{"compound": "single Mo-for-Cu substitution 3.5 Å under the terminating Al plane of θ-CuAl2(001)", "method": "rev-vdW-DF2", "Mo z-coordinate relative to the top atoms of the clean slab (positive towards vacuum) [Å]": -3.17, "off-site displacement of Mo [Å]": 0.30, "r(Mo–nearest Al) [Å]": 2.53, "r(Mo–nearest Cu) [Å]": 2.70, "net charge on molybdenum (Bader partitioning) [e]": -2.27, "maximum atomic displacement d_max in the host [Å]": 1.05}
{"compound": "Mo in place of one Si atom 4.5 Å below the Si-terminated IrSi(011) surface", "system": "axes b < a < c", "method": "rev-vdW-DF2", "remark": "a whole plane shifted sideways, so it may depend on the slab's size", "Mo z-coordinate relative to the top atoms of the clean slab (positive towards vacuum) [Å]": -4.49, "off-site displacement of Mo [Å]": 0.54, "r(Mo–nearest Ir) [Å]": 2.43, "r(Mo–nearest Si) [Å]": 2.86, "net charge on molybdenum (Bader partitioning) [e]": 1.06, "maximum atomic displacement d_max in the host [Å]": 0.58}
{"compound": "Mo in place of one Ir atom 4.4 Å below the Al/Ir-terminated IrAl(110) surface", "method": "rev-vdW-DF2", "Mo z-coordinate relative to the top atoms of the clean slab (positive towards vacuum) [Å]": -4.38, "off-site displacement of Mo [Å]": 0.05, "r(Mo–nearest Al) [Å]": 2.60, "r(Mo–nearest Ir) [Å]": 3.01, "net charge on molybdenum (Bader partitioning) [e]": -1.19, "maximum atomic displacement d_max in the host [Å]": 0.07}
{"compound": "Mo in place of one N atom in the top plane of the TiN(100) surface", "system": "Mo relaxes off the site", "method": "rev-vdW-DF2", "Mo z-coordinate relative to the top atoms of the clean slab (positive towards vacuum) [Å]": 1.10, "off-site displacement of Mo [Å]": 1.10, "r(Mo–nearest Ti) [Å]": 2.49, "net charge on molybdenum (Bader partitioning) [e]": -0.95, "maximum atomic displacement d_max in the host [Å]": 0.08}
{"compound": "Mo substituting for one Al atom at a depth of 4.2 Å in Al/Ni-terminated NiAl(110)", "method": "rev-vdW-DF2", "Mo z-coordinate relative to the top atoms of the clean slab (positive towards vacuum) [Å]": -4.12, "off-site displacement of Mo [Å]": 0.05, "r(Mo–nearest Ni) [Å]": 2.49, "r(Mo–nearest Al) [Å]": 2.88, "net charge on molybdenum (Bader partitioning) [e]": 0.37, "maximum atomic displacement d_max in the host [Å]": 0.06}
{"compound": "Mo in place of one Ru atom 4.2 Å below the Ru/Si-terminated CsCl-type RuSi(110) surface", "method": "rev-vdW-DF2", "Mo z-coordinate relative to the top atoms of the clean slab (positive towards vacuum) [Å]": -4.17, "off-site displacement of Mo [Å]": 0.07, "r(Mo–nearest Si) [Å]": 2.54, "r(Mo–nearest Ru) [Å]": 2.96, "net charge on molybdenum (Bader partitioning) [e]": 0.05, "maximum atomic displacement d_max in the host [Å]": 0.11}
{"compound": "single Mo_Si defect 1.9 Å beneath the Si-terminated PtSi(011) surface", "system": "axes b < a < c", "method": "rev-vdW-DF2", "Mo z-coordinate relative to the top atoms of the clean slab (positive towards vacuum) [Å]": -1.98, "off-site displacement of Mo [Å]": 0.75, "r(Mo–nearest Si) [Å]": 2.40, "r(Mo–nearest Pt) [Å]": 2.59, "net charge on molybdenum (Bader partitioning) [e]": 0.68, "maximum atomic displacement d_max in the host [Å]": 1.18}
{"compound": "substitutional Mo at the Co site 3.8 Å below the Si-terminated CoSi2(111) surface", "method": "rev-vdW-DF2", "remark": "a whole plane shifted sideways, so it may depend on the slab's size", "Mo z-coordinate relative to the top atoms of the clean slab (positive towards vacuum) [Å]": -3.29, "off-site displacement of Mo [Å]": 0.49, "r(Mo–nearest Si) [Å]": 2.42, "net charge on molybdenum (Bader partitioning) [e]": -0.04, "maximum atomic displacement d_max in the host [Å]": 0.74}
{"compound": "Mo substituting for one Al atom at a depth of 4.3 Å in Al/Rh-terminated RhAl(110)", "method": "rev-vdW-DF2", "Mo z-coordinate relative to the top atoms of the clean slab (positive towards vacuum) [Å]": -4.25, "off-site displacement of Mo [Å]": 0.06, "r(Mo–nearest Rh) [Å]": 2.55, "r(Mo–nearest Al) [Å]": 2.99, "net charge on molybdenum (Bader partitioning) [e]": 0.84, "maximum atomic displacement d_max in the host [Å]": 0.10}
{"compound": "Rh(100) with one Rh atom 3.7 Å below the surface replaced by Mo", "method": "rev-vdW-DF2", "Mo z-coordinate relative to the top atoms of the clean slab (positive towards vacuum) [Å]": -3.74, "off-site displacement of Mo [Å]": 0.00, "r(Mo–nearest Rh) [Å]": 2.68, "net charge on molybdenum (Bader partitioning) [e]": 0.95, "maximum atomic displacement d_max in the host [Å]": 0.05}
{"compound": "Mo in place of one Sc atom 4.9 Å below the Al/Sc-terminated Al3Sc(111) surface", "method": "rev-vdW-DF2", "Mo z-coordinate relative to the top atoms of the clean slab (positive towards vacuum) [Å]": -4.95, "off-site displacement of Mo [Å]": 0.03, "r(Mo–nearest Al) [Å]": 2.84, "net charge on molybdenum (Bader partitioning) [e]": -1.07, "maximum atomic displacement d_max in the host [Å]": 0.09}
{"compound": "Mo in place of one Ru atom 3.9 Å below the stepped Ru(10-15) surface", "method": "rev-vdW-DF2", "Mo z-coordinate relative to the top atoms of the clean slab (positive towards vacuum) [Å]": -3.86, "off-site displacement of Mo [Å]": 0.02, "r(Mo–nearest Ru) [Å]": 2.66, "net charge on molybdenum (Bader partitioning) [e]": 0.76, "maximum atomic displacement d_max in the host [Å]": 0.03}
{"compound": "Mo in place of one Co atom 1.9 Å below the ferromagnetic Co(0001) surface", "method": "rev-vdW-DF2", "Mo z-coordinate relative to the top atoms of the clean slab (positive towards vacuum) [Å]": -1.92, "off-site displacement of Mo [Å]": 0.02, "r(Mo–nearest Co) [Å]": 2.47, "net charge on molybdenum (Bader partitioning) [e]": 0.64, "change in the slab's magnetic moment [μB]": -5.6, "maximum atomic displacement d_max in the host [Å]": 0.08}
{"compound": "Ni/Si-terminated NiSi(111) with one Si atom 4.9 Å below the surface replaced by Mo", "system": "axes b < a < c", "method": "rev-vdW-DF2", "Mo z-coordinate relative to the top atoms of the clean slab (positive towards vacuum) [Å]": -4.50, "off-site displacement of Mo [Å]": 0.49, "r(Mo–nearest Ni) [Å]": 2.44, "r(Mo–nearest Si) [Å]": 2.59, "net charge on molybdenum (Bader partitioning) [e]": 0.64, "maximum atomic displacement d_max in the host [Å]": 0.61}
{"compound": "Al/Co-terminated CoAl(110) with one outermost Al atom replaced by Mo", "method": "rev-vdW-DF2", "Mo z-coordinate relative to the top atoms of the clean slab (positive towards vacuum) [Å]": -0.07, "off-site displacement of Mo [Å]": 0.07, "r(Mo–nearest Co) [Å]": 2.43, "r(Mo–nearest Al) [Å]": 2.86, "net charge on molybdenum (Bader partitioning) [e]": 0.35, "maximum atomic displacement d_max in the host [Å]": 0.09}
{"compound": "Mo in place of one Si atom in the top plane of the Co/Si-terminated CoSi(100) surface", "method": "rev-vdW-DF2", "Mo z-coordinate relative to the top atoms of the clean slab (positive towards vacuum) [Å]": 0.16, "off-site displacement of Mo [Å]": 0.21, "r(Mo–nearest Co) [Å]": 2.37, "r(Mo–nearest Si) [Å]": 2.67, "net charge on molybdenum (Bader partitioning) [e]": 0.54, "maximum atomic displacement d_max in the host [Å]": 0.09}
{"compound": "Mo in place of one Ta atom 3.3 Å below the Si-terminated TaSi2(10-12) surface", "method": "rev-vdW-DF2", "Mo z-coordinate relative to the top atoms of the clean slab (positive towards vacuum) [Å]": -3.35, "off-site displacement of Mo [Å]": 0.05, "r(Mo–nearest Si) [Å]": 2.56, "net charge on molybdenum (Bader partitioning) [e]": 0.22, "maximum atomic displacement d_max in the host [Å]": 0.10}
{"compound": "Nb(110) with one Nb atom 4.6 Å below the surface replaced by Mo", "method": "rev-vdW-DF2", "Mo z-coordinate relative to the top atoms of the clean slab (positive towards vacuum) [Å]": -4.61, "off-site displacement of Mo [Å]": 0.03, "r(Mo–nearest Nb) [Å]": 2.78, "net charge on molybdenum (Bader partitioning) [e]": -0.59, "maximum atomic displacement d_max in the host [Å]": 0.07}
{"compound": "Mo_Si defect in the topmost plane of the Si-terminated (021) surface of ZrSi2", "system": "axes c < a < b", "method": "rev-vdW-DF2", "Mo z-coordinate relative to the top atoms of the clean slab (positive towards vacuum) [Å]": 0.14, "off-site displacement of Mo [Å]": 0.15, "r(Mo–nearest Si) [Å]": 2.43, "r(Mo–nearest Zr) [Å]": 2.82, "net charge on molybdenum (Bader partitioning) [e]": -0.52, "maximum atomic displacement d_max in the host [Å]": 0.08}
{"compound": "substitutional Mo at the Ni site 0.7 Å below the Si-terminated NiSi2(111) surface", "method": "rev-vdW-DF2", "Mo z-coordinate relative to the top atoms of the clean slab (positive towards vacuum) [Å]": -0.45, "off-site displacement of Mo [Å]": 0.27, "r(Mo–nearest Si) [Å]": 2.48, "net charge on molybdenum (Bader partitioning) [e]": 0.01, "maximum atomic displacement d_max in the host [Å]": 0.36}
{"compound": "single Mo_Si defect 1.9 Å beneath the Si-terminated NbSi2(10-12) surface", "method": "rev-vdW-DF2", "Mo z-coordinate relative to the top atoms of the clean slab (positive towards vacuum) [Å]": -1.84, "off-site displacement of Mo [Å]": 0.21, "r(Mo–nearest Nb) [Å]": 2.52, "r(Mo–nearest Si) [Å]": 2.58, "net charge on molybdenum (Bader partitioning) [e]": 0.00, "maximum atomic displacement d_max in the host [Å]": 0.74}